Simulation summary

Crystal  Symmetry  System  Method  Remark  Result
O₇SbY₃  Cmcm, orthorhombic  neutral Y vacancy, site 8g at 0.23 0.27 0.25, Y-rich  r²SCAN  -  unrelaxed E_form 15.89 eV; ΔM_net 1 μ_B
Mo₂N  P6₃/mmc, hexagonal  neutral N vacancy, N-rich  r²SCAN  -  unrelaxed E_form 3.15 eV; ΔM_net 0.0 μ_B
Ba₂Pt  R3̄m, rhombohedral  neutral Ba vacancy, Ba-rich  r²SCAN+rVV10  -  unrelaxed E_form 2.66 eV; ΔM_net 0.0 μ_B
cubic Hf₃N₄  -  neutral N vacancy, N-rich  r²SCAN  -  unrelaxed E_form 3.79 eV
MgNiTb  Cmcm, orthorhombic  neutral Mg vacancy, Mg-rich  r²SCAN  -  unrelaxed E_form 1.46 eV; change in the non-4f part of the net moment 0.0 μ_B
MoNiP₈  P3̄1c, trigonal  neutral P vacancy, site 12i at 0.05 0.32 0.65, P-rich  r²SCAN  -  unrelaxed E_form 2.11 eV; ΔM_net 0.0 μ_B
Al₂MgN₄Si  I4̄2m, tetragonal  neutral Mg vacancy, Mg-rich  r²SCAN  -  unrelaxed E_form 6.98 eV; ΔM_net 2 μ_B
double perovskite Eu₂HoO₆Ta  -  neutral Eu vacancy, Eu-rich  r²SCAN  -  unrelaxed E_form 3.92 eV; change of net moment without the 4f moments of Ho 6.90 μB
half-Heusler ScPtSb  F-43m  neutral Sb vacancy, Sb-rich  r²SCAN  ends as Pt on Sb's site beside a vacancy of Pt  unrelaxed E_form 4.79 eV; ΔM_net 0.9 μ_B
Ag2Mo2O7  P-1  neutral Ag vacancy, site 2i at 0.21 0.21 0.23, Ag-rich  r²SCAN  -  unrelaxed E_form 1.45 eV
TaW₃  Immm, orthorhombic  neutral Ta vacancy, Ta-rich  r²SCAN  ends as W on Ta's site beside a vacancy of W  unrelaxed E_form 5.19 eV; ΔM_net 0.0 μ_B
AlMo₄S₈  F4̄3m, cubic  neutral Mo vacancy, Mo-rich  r²SCAN  -  unrelaxed E_form 3.53 eV; ΔM_net 0.0 μ_B
As₄Be₂GeSi  I4̄, tetragonal  neutral As vacancy, As-rich  r²SCAN  -  unrelaxed E_form 3.65 eV; ΔM_net 1 μ_B
F₄Sn  I4/mmm, tetragonal  neutral F vacancy, site 4e at 0 0 0.25, F-rich  r²SCAN+rVV10  -  unrelaxed E_form 4.27 eV; ΔM_net 1 μ_B
B₄Mn₂W  Immm, orthorhombic  neutral W vacancy, W-rich  r²SCAN  -  unrelaxed E_form 0.66 eV; ΔM_net 2.4 μ_B
In3AlP4  P-43m  neutral Al vacancy, Al-rich  r²SCAN  -  unrelaxed E_form 5.71 eV